{"compound": "bilayer of GaSe-type GaInTe2 (Te-Ga-In-Te from the bottom) midway between AbbA BccB and AbbA CaaC stacking", "system": "sites lettered from the bottom, anions in capitals", "method": "optB86b-vdW", "remark": "not checked against measurements", "electrostatic potential step (vacuum above minus below) [mV]": -184.6}
{"compound": "MgBr2 on ZrSe2 (antiparallel heterobilayer, AbC BaC stacking)", "system": "sites lettered from the bottom, anions in capitals, strained to a common lattice", "method": "optB86b-vdW", "remark": "not checked against measurements", "electrostatic potential step (vacuum above minus below) [mV]": 90.4, "interlayer shear mode of rigid layers [cm-1]": 12.6, "interlayer breathing mode of rigid layers [cm-1]": 31.0}
{"compound": "a bilayer of GaSe-type GaInS2 (S-In-Ga-S from the bottom) on SnSe2 in AbC AbbA stacking", "system": "sites lettered from the bottom, anions in capitals, strained to a common lattice", "method": "optB86b-vdW", "remark": "not checked against measurements", "electrostatic potential step (vacuum above minus below) [mV]": 270.9, "interlayer shear mode of rigid layers [cm-1]": 15.8, "interlayer breathing mode of rigid layers [cm-1]": 27.0}
{"compound": "bilayer of GaSe-type Ga2SSe (S-Ga-Ga-Se from the bottom) on HfS2 midway between AbC AbbA and AbC BccB stacking", "system": "sites lettered from the bottom, anions in capitals, strained to a common lattice", "method": "optB86b-vdW", "remark": "not checked against measurements", "electrostatic potential step (vacuum above minus below) [mV]": 277.0}
{"compound": "a bilayer of ZrSSe (S-Zr-Se from the bottom) on HfSe2 midway between AbC AbC and AbC BcA stacking", "system": "sites lettered from the bottom, anions in capitals, strained to a common lattice", "method": "HSE06-D3(BJ) on r2SCAN+rVV10 geometries", "remark": "not checked against measurements", "electrostatic potential step (vacuum above minus below) [mV]": -79.9}
{"compound": "bilayer of ZrSSe (S-Zr-Se from the bottom) on GaSe midway between AbbA BaC and AbbA CbA stacking", "system": "sites lettered from the bottom, anions in capitals, strained to a common lattice", "method": "HSE06-D3(BJ) on r2SCAN+rVV10 geometries", "remark": "not checked against measurements", "electrostatic potential step (vacuum above minus below) [mV]": -88.7}
{"compound": "a parallel bilayer of CdI2-type ZnCl2 on GaS in AbbA CaB stacking", "system": "sites lettered from the bottom, anions in capitals, strained to a common lattice", "method": "HSE06-D3(BJ) on r2SCAN+rVV10 geometries", "remark": "not checked against measurements", "electrostatic potential step (vacuum above minus below) [mV]": 73.0}
{"compound": "monolayer HfSSe on monolayer HfS2, S-Hf-Se from the bottom, in the stacking halfway between AbC AbC and AbC BcA", "system": "sites lettered from the bottom, anions in capitals, strained to a common lattice", "method": "optB86b-vdW", "remark": "not checked against measurements", "electrostatic potential step (vacuum above minus below) [mV]": 4.8}
{"compound": "antiparallel bilayer CaI2 with AbC AcB stacking", "system": "sites lettered from the bottom, anions in capitals", "method": "HSE06-D3(BJ) on r2SCAN+rVV10 geometries", "remark": "not checked against measurements", "electrostatic potential step (vacuum above minus below) [mV]": -8.8}
{"compound": "SnS2-supported SnSSe layer (S-Sn-Se bottom to top) in AbC AbC registry", "system": "sites lettered from the bottom, anions in capitals, strained to a common lattice", "method": "optB86b-vdW", "remark": "not checked against measurements", "electrostatic potential step (vacuum above minus below) [mV]": 333.2, "interlayer shear mode of rigid layers [cm-1]": 21.3, "interlayer breathing mode of rigid layers [cm-1]": 30.5}
{"compound": "S-In-In-Se-Se-In-In-S (bottom to top) In2SSe bilayer of GaSe-type layers in AbbA BccB stacking", "system": "sites lettered from the bottom, anions in capitals", "method": "optB86b-vdW", "remark": "not checked against measurements", "electrostatic potential step (vacuum above minus below) [mV]": -15.3, "interlayer shear mode of rigid layers [cm-1]": 13.4, "interlayer breathing mode of rigid layers [cm-1]": 24.7, "mean electrostatic potential at the upper layer's atoms minus the lower's [mV]": -14.7}
{"compound": "PtSe2-supported SnSSe layer (Se-Sn-S bottom to top) in AbC AbC registry", "system": "sites lettered from the bottom, anions in capitals, strained to a common lattice", "method": "optB86b-vdW", "remark": "not checked against measurements", "electrostatic potential step (vacuum above minus below) [mV]": -203.7, "interlayer shear mode of rigid layers [cm-1]": 18.7, "interlayer breathing mode of rigid layers [cm-1]": 26.1}
{"compound": "bilayer of GaSe-type GaInSe2 (Se-Ga-In-Se from the bottom) on SnSe2 in AbC BccB stacking", "system": "sites lettered from the bottom, anions in capitals, strained to a common lattice", "method": "optB86b-vdW", "remark": "not checked against measurements", "electrostatic potential step (vacuum above minus below) [mV]": -111.4, "interlayer shear mode of rigid layers [cm-1]": 13.9, "interlayer breathing mode of rigid layers [cm-1]": 25.9}
{"compound": "WSSe/WSSe bilayer (AbA BcB, bottom layer S-W-Se, top layer Se-W-S, both read upward)", "system": "under a vertical pressure of 8 GPa, sites lettered from the bottom, anions in capitals", "method": "optB86b-vdW", "remark": "not checked against measurements", "electrostatic potential step (vacuum above minus below) [mV]": -107.7, "interlayer shear mode of rigid layers [cm-1]": 30.5, "interlayer breathing mode of rigid layers [cm-1]": 53.5, "splitting of the top two valence bands at K [meV]": 152, "mean electrostatic potential at the upper layer's atoms minus the lower's [mV]": -102.7}
{"compound": "ZrSSe/PtSe2 heterobilayer (top/bottom) in AbC/AcB stacking, upper layer S-Zr-Se bottom to top", "system": "sites lettered from the bottom, anions in capitals, strained to a common lattice", "method": "HSE06-D3(BJ) on r2SCAN+rVV10 geometries", "remark": "not checked against measurements", "electrostatic potential step (vacuum above minus below) [mV]": 67.4}
{"compound": "bilayer of GaSe-type GaInSe2 (Se-Ga-In-Se from the bottom) on ZrSe2 midway between AbC AbbA and AbC BccB stacking", "system": "sites lettered from the bottom, anions in capitals, strained to a common lattice", "method": "rev-vdW-DF2", "remark": "not checked against measurements", "electrostatic potential step (vacuum above minus below) [mV]": -193.5}
{"compound": "a bilayer of BiTeCl (Te-Bi-Cl from the bottom) in AbC AbC stacking", "system": "sites lettered from the bottom, anions in capitals", "method": "rev-vdW-DF2", "remark": "not checked against measurements", "electrostatic potential step (vacuum above minus below) [mV]": -1961.2, "interlayer shear mode of rigid layers [cm-1]": 14.2, "interlayer breathing mode of rigid layers [cm-1]": 22.6}
{"compound": "SnSSe/ZrSe2 heterobilayer (top/bottom) in AbC/AcB stacking, upper layer Se-Sn-S bottom to top", "system": "sites lettered from the bottom, anions in capitals, strained to a common lattice", "method": "HSE06-D3(BJ) on r2SCAN+rVV10 geometries", "remark": "not checked against measurements", "electrostatic potential step (vacuum above minus below) [mV]": -266.1}
{"compound": "HfSSe/HfSe2 heterobilayer (top/bottom) in AbC/BaC stacking, upper layer Se-Hf-S bottom to top", "system": "sites lettered from the bottom, anions in capitals, strained to a common lattice", "method": "rev-vdW-DF2", "remark": "not checked against measurements", "electrostatic potential step (vacuum above minus below) [mV]": -48.8, "interlayer shear mode of rigid layers [cm-1]": 12.2, "interlayer breathing mode of rigid layers [cm-1]": 28.0}
{"compound": "SnSSe (S-Sn-Se from the top) on HfSe2 halfway between AbC AcB and AbC BaC stacking", "system": "sites lettered from the bottom, anions in capitals, strained to a common lattice", "method": "HSE06-D3(BJ) on r2SCAN+rVV10 geometries", "remark": "not checked against measurements", "electrostatic potential step (vacuum above minus below) [mV]": -317.1}
{"compound": "PtSSe (Se-Pt-S from the top) on ZrS2 halfway between AbC AcB and AbC BaC stacking", "system": "sites lettered from the bottom, anions in capitals, strained to a common lattice", "method": "HSE06-D3(BJ) on r2SCAN+rVV10 geometries", "remark": "not checked against measurements", "electrostatic potential step (vacuum above minus below) [mV]": 713.6}
{"compound": "a parallel bilayer of GaSe-type GaTe in AbbA BccB stacking", "system": "sites lettered from the bottom, anions in capitals", "method": "optB86b-vdW", "remark": "not checked against measurements", "electrostatic potential step (vacuum above minus below) [mV]": -50.3, "interlayer shear mode of rigid layers [cm-1]": 13.0, "interlayer breathing mode of rigid layers [cm-1]": 21.7, "mean electrostatic potential at the upper layer's atoms minus the lower's [mV]": -52.0}